Simulation summary

r²SCAN predicts that Pt$_2$AgS$_4$ (space group P2/m) has an electron effective mass for density of states calculations of 0.54 mₑ, an effective density of states for electrons at T = 300 K of 9.9e+18 cm^-3, an energy offset of the second conduction band from the first of 0.21 eV, a hole effective mass m$_p$* of 0.78 mₑ, a density of states effective mass of holes of 0.98 mₑ and an effective density of states at the valence band edge at 300 K of 2.4e+19 cm^-3. r²SCAN+U+rVV10 gives VCs$_2$Cl$_3$F (space group Immm) an electron effective mass for density of states calculations of 6.9 mₑ, an effective density of states for electrons at T = 300 K of 4.6e+20 cm^-3, a spacing of the two lowest conduction bands in the spin channel of the CBM of 0.56 eV, a density of states effective mass of holes of 29 mₑ, an effective density of states at the valence band edge at 300 K of 3.9e+21 cm^-3 and an energy offset ΔE to the next same-spin valence band of 0.03 eV. r²SCAN+U gives NiZnP$_4$O$_{12}$ (space group C2/c) an electron effective mass for density of states calculations of 28 mₑ, an effective density of states for electrons at T = 300 K of 3.7e+21 cm^-3, a spacing of the two lowest conduction bands in the spin channel of the CBM of 0.13 eV, a hole effective mass m$_p$* of 5.2 mₑ, a density of states effective mass of holes of 8.8 mₑ and an effective density of states at the valence band edge at 300 K of 6.5e+20 cm^-3. r²SCAN predicts that CuInHfTe2S (space group Cmcm) has an electron effective mass for density of states calculations of 0.35 mₑ, an effective density of states for electrons at T = 300 K of 5.2e+18 cm^-3, an energy offset of the second conduction band from the first of 0.15 eV, a hole effective mass m$_p$* of 0.27 mₑ, a density of states effective mass of holes of 0.61 mₑ and an effective density of states at the valence band edge at 300 K of 1.2e+19 cm^-3. r²SCAN predicts that Rb5PaO5 (space group C2/c) has an electron effective mass for density of states calculations of 0.78 mₑ, an effective density of states for electrons at T = 300 K of 1.7e+19 cm^-3, an energy offset of the second conduction band from the first of 0.29 eV, a hole effective mass m$_p$* of 3.7 mₑ, a density of states effective mass of holes of 4.7 mₑ and an effective density of states at the valence band edge at 300 K of 2.5e+20 cm^-3. r²SCAN+U gives NpNi$_2$NaO$_6$ (space group R3) an electron effective mass for density of states calculations of 31 mₑ, an effective density of states for electrons at T = 300 K of 4.3e+21 cm^-3, a spacing of the two lowest conduction bands in the spin channel of the CBM of 0.01 eV, a hole effective mass m$_p$* of 13 mₑ, a density of states effective mass of holes of 16 mₑ and an effective density of states at the valence band edge at 300 K of 1.7e+21 cm^-3. r²SCAN+U gives V$_4$O$_3$F$_9$ (space group P1) an electron effective mass for density of states calculations of 4.2 mₑ, an effective density of states for electrons at T = 300 K of 2.2e+20 cm^-3, a spacing of the two lowest conduction bands in the spin channel of the CBM of 0.27 eV, an energy offset to the CBM of the other spin channel of 1.05 eV, a hole effective mass m$_p$* of 5.8 mₑ and a density of states effective mass of holes of 6.2 mₑ. r²SCAN predicts that bismuth niobate (BiNbO$_4$) (space group C2) has an electron effective mass for density of states calculations of 2.5 mₑ, an effective density of states for electrons at T = 300 K of 1e+20 cm^-3, an energy offset of the second conduction band from the first of 0.14 eV, a hole effective mass m$_p$* of 1.3 mₑ, a density of states effective mass of holes of 1.5 mₑ and an effective density of states at the valence band edge at 300 K of 4.5e+19 cm^-3. r²SCAN+rVV10 predicts that Hg$_2$SICl (space group C2/m) has an electron effective mass for density of states calculations of 0.29 mₑ, an effective density of states for electrons at T = 300 K of 3.9e+18 cm^-3, an energy offset of the second conduction band from the first of 0.50 eV, a hole effective mass m$_p$* of 1.5 mₑ, a density of states effective mass of holes of 4.1 mₑ and an effective density of states at the valence band edge at 300 K of 2.1e+20 cm^-3. r²SCAN+U gives U$_2$CmO$_6$ (space group Cc) an electron effective mass for density of states calculations of 14 mₑ, an effective density of states for electrons at T = 300 K of 1.3e+21 cm^-3, a spacing of the two lowest conduction bands in the spin channel of the CBM of 0.00 eV, an energy offset to the CBM of the other spin channel of 0.39 eV, a hole effective mass m$_p$* of 6.2 mₑ and a density of states effective mass of holes of 3.7 mₑ. r²SCAN predicts that DyNdNa$_2$S$_4$ (space group P2/m) has an electron effective mass for density of states calculations of 0.91 mₑ, an effective density of states for electrons at T = 300 K of 2.2e+19 cm^-3, an energy offset of the second conduction band from the first of 0.05 eV, a hole effective mass m$_p$* of 1.3 mₑ, a density of states effective mass of holes of 2.8 mₑ and an effective density of states at the valence band edge at 300 K of 1.2e+20 cm^-3. r²SCAN+U+rVV10 gives RbMnAsCl6 (space group P312) an electron effective mass for density of states calculations of 2.9 mₑ, an effective density of states for electrons at T = 300 K of 1.2e+20 cm^-3, a spacing of the two lowest conduction bands in the spin channel of the CBM of 0.03 eV, a hole effective mass m$_p$* of 31 mₑ, a density of states effective mass of holes of 19 mₑ and an effective density of states at the valence band edge at 300 K of 2e+21 cm^-3. r²SCAN predicts that Cu6GeWSe8 (space group P63mc) has an electron effective mass for density of states calculations of 0.17 mₑ, an effective density of states for electrons at T = 300 K of 1.8e+18 cm^-3, an energy offset of the second conduction band from the first of 0.24 eV, a hole effective mass m$_p$* of 1.3 mₑ, a density of states effective mass of holes of 2.6 mₑ and an effective density of states at the valence band edge at 300 K of 1e+20 cm^-3. r²SCAN gives Hg$_2$BaF$_6$ (space group P$\bar{3}$1m) an electron effective mass for density of states calculations of 0.65 mₑ, an effective density of states for electrons at T = 300 K of 1.3e+19 cm^-3, an energy offset of the second conduction band from the first of 3.00 eV, a hole effective mass m$_p$* of 8.7 mₑ, a density of states effective mass of holes of 11 mₑ and an effective density of states at the valence band edge at 300 K of 9.7e+20 cm^-3. r²SCAN+rVV10 predicts that Sr2CaSnH2 (space group Cmcm) has an electron effective mass for density of states calculations of 0.34 mₑ, an effective density of states for electrons at T = 300 K of 5e+18 cm^-3, an energy offset of the second conduction band from the first of 0.62 eV, a hole effective mass m$_p$* of 1.2 mₑ, a density of states effective mass of holes of 2.6 mₑ and an effective density of states at the valence band edge at 300 K of 1e+20 cm^-3. r²SCAN+rVV10 predicts that C$_5$H$_5$AlBr$_3$N (space group P2$_1$/c) has an electron effective mass for density of states calculations of 6.6 mₑ, an effective density of states for electrons at T = 300 K of 4.2e+20 cm^-3, an energy offset of the second conduction band from the first of 0.00 eV, a hole effective mass m$_p$* of 7.5 mₑ, a density of states effective mass of holes of 9.9 mₑ and an effective density of states at the valence band edge at 300 K of 7.9e+20 cm^-3. r²SCAN+rVV10 predicts that AgCsB$_2$Cl$_8$ (space group P$\bar{3}$) has an electron effective mass for density of states calculations of 1.0 mₑ, an effective density of states for electrons at T = 300 K of 2.6e+19 cm^-3, an energy offset of the second conduction band from the first of 1.36 eV, a hole effective mass m$_p$* of 3.9 mₑ, a density of states effective mass of holes of 11 mₑ and an effective density of states at the valence band edge at 300 K of 9e+20 cm^-3. r²SCAN+rVV10 predicts that C$_{12}$H$_8$O$_2$S (space group P2$_1$) has an electron effective mass for density of states calculations of 11 mₑ, an effective density of states for electrons at T = 300 K of 9e+20 cm^-3, an energy offset of the second conduction band from the first of 0.00 eV, a hole effective mass m$_p$* of 3.7 mₑ, a density of states effective mass of holes of 5.6 mₑ and an effective density of states at the valence band edge at 300 K of 3.3e+20 cm^-3. r²SCAN+rVV10 predicts that U$_3$PbRb$_2$S$_8$ (space group R3m) has an electron effective mass for density of states calculations of 5.4 mₑ, an effective density of states for electrons at T = 300 K of 3.1e+20 cm^-3, a spacing of the two lowest conduction bands in the spin channel of the CBM of 0.04 eV, an energy offset to the CBM of the other spin channel of 0.64 eV, a hole effective mass m$_p$* of 11 mₑ and a density of states effective mass of holes of 7.5 mₑ. r²SCAN predicts that Zr$_2$AgNa$_3$Se$_6$ (space group C2/m) has an electron effective mass for density of states calculations of 1.1 mₑ, an effective density of states for electrons at T = 300 K of 2.7e+19 cm^-3, an energy offset of the second conduction band from the first of 0.13 eV, a hole effective mass m$_p$* of 0.65 mₑ, a density of states effective mass of holes of 0.71 mₑ and an effective density of states at the valence band edge at 300 K of 1.5e+19 cm^-3. r²SCAN gives Th$_3$AsN$_3$ (space group R$\bar{3}$) an electron effective mass for density of states calculations of 0.41 mₑ, an effective density of states for electrons at T = 300 K of 6.5e+18 cm^-3, an energy offset of the second conduction band from the first of 0.58 eV, a hole effective mass m$_p$* of 1.8 mₑ, a density of states effective mass of holes of 6.0 mₑ and an effective density of states at the valence band edge at 300 K of 3.7e+20 cm^-3. r²SCAN gives Ca2Cu3O5 (space group Cmmm) an electron effective mass for density of states calculations of 7.2 mₑ, an effective density of states for electrons at T = 300 K of 4.8e+20 cm^-3, a spacing of the two lowest conduction bands in the spin channel of the CBM of 0.71 eV, a hole effective mass m$_p$* of 0.77 mₑ, a density of states effective mass of holes of 3.7 mₑ and an effective density of states at the valence band edge at 300 K of 1.8e+20 cm^-3. r²SCAN+U+rVV10 predicts that Mn$_2$BiCsBr$_8$ (space group R32) has an electron effective mass for density of states calculations of 7.9 mₑ, an effective density of states for electrons at T = 300 K of 5.6e+20 cm^-3, a spacing of the two lowest conduction bands in the spin channel of the CBM of 0.01 eV, a hole effective mass m$_p$* of 6.5 mₑ, a density of states effective mass of holes of 9.2 mₑ and an effective density of states at the valence band edge at 300 K of 7e+20 cm^-3. r²SCAN gives Zr$_2$ON$_2$ (space group P1) an electron effective mass for density of states calculations of 0.72 mₑ, an effective density of states for electrons at T = 300 K of 1.5e+19 cm^-3, an energy offset of the second conduction band from the first of 0.67 eV, a hole effective mass m$_p$* of 2.3 mₑ, a density of states effective mass of holes of 3.8 mₑ and an effective density of states at the valence band edge at 300 K of 1.9e+20 cm^-3. r²SCAN+rVV10 predicts that C$_{13}$H$_4$F$_5$N (space group P$\bar{1}$) has an electron effective mass for density of states calculations of 4.4 mₑ, an effective density of states for electrons at T = 300 K of 2.3e+20 cm^-3, an energy offset of the second conduction band from the first of 0.34 eV, a hole effective mass m$_p$* of 5.6 mₑ, a density of states effective mass of holes of 6.2 mₑ and an effective density of states at the valence band edge at 300 K of 3.9e+20 cm^-3. r²SCAN predicts that TcRuLi$_4$O$_6$ (space group C2) has an electron effective mass for density of states calculations of 15 mₑ, an effective density of states for electrons at T = 300 K of 1.4e+21 cm^-3, a spacing of the two lowest conduction bands in the spin channel of the CBM of 0.39 eV, a hole effective mass m$_p$* of 29 mₑ, a density of states effective mass of holes of 22 mₑ and an effective density of states at the valence band edge at 300 K of 2.5e+21 cm^-3. r²SCAN+rVV10 gives C$_{23}$H$_{28}$N$_2$O$_5$ (space group C2) an electron effective mass for density of states calculations of 2.3 mₑ, an effective density of states for electrons at T = 300 K of 8.6e+19 cm^-3, an energy offset of the second conduction band from the first of 0.22 eV, a hole effective mass m$_p$* of 7.3 mₑ, a density of states effective mass of holes of 8.4 mₑ and an effective density of states at the valence band edge at 300 K of 6.1e+20 cm^-3. r²SCAN gives cobalt antimony sulfide (CoSbS) (space group Pbca) an electron effective mass for density of states calculations of 2.6 mₑ, an effective density of states for electrons at T = 300 K of 1.1e+20 cm^-3, an energy offset of the second conduction band from the first of 0.00 eV, a hole effective mass m$_p$* of 1.4 mₑ, a density of states effective mass of holes of 3.8 mₑ and an effective density of states at the valence band edge at 300 K of 1.9e+20 cm^-3. r²SCAN gives IrCs$_4$O$_4$ (space group C2/m) an electron effective mass for density of states calculations of 6.5 mₑ, an effective density of states for electrons at T = 300 K of 4.2e+20 cm^-3, a spacing of the two lowest conduction bands in the spin channel of the CBM of 0.00 eV, a density of states effective mass of holes of 17 mₑ, an effective density of states at the valence band edge at 300 K of 1.8e+21 cm^-3 and an energy offset ΔE to the next same-spin valence band of 0.53 eV. r²SCAN+rVV10 predicts that PaY$_3$Na$_3$Se$_8$ (space group R$\bar{3}$m) has an electron effective mass for density of states calculations of 0.97 mₑ, an effective density of states for electrons at T = 300 K of 2.4e+19 cm^-3, a spacing of the two lowest conduction bands in the spin channel of the CBM of 0.05 eV, a density of states effective mass of holes of 18 mₑ, an effective density of states at the valence band edge at 300 K of 1.8e+21 cm^-3 and an energy offset ΔE to the next same-spin valence band of 1.74 eV. r²SCAN+rVV10 predicts that Pb$_3$GeBr$_8$ (space group R$\bar{3}$m) has an electron effective mass for density of states calculations of 0.71 mₑ, an effective density of states for electrons at T = 300 K of 1.5e+19 cm^-3, an energy offset of the second conduction band from the first of 0.64 eV, a hole effective mass m$_p$* of 1.8 mₑ, a density of states effective mass of holes of 2.5 mₑ and an effective density of states at the valence band edge at 300 K of 1e+20 cm^-3. r²SCAN+U predicts that NiTlKF$_6$ (space group P$\bar{3}$1c) has an electron effective mass for density of states calculations of 0.66 mₑ, an effective density of states for electrons at T = 300 K of 1.3e+19 cm^-3, a spacing of the two lowest conduction bands in the spin channel of the CBM of 0.23 eV, an energy offset to the CBM of the other spin channel of 0.05 eV, a density of states effective mass of holes of 31 mₑ and an effective density of states at the valence band edge at 300 K of 4.3e+21 cm^-3.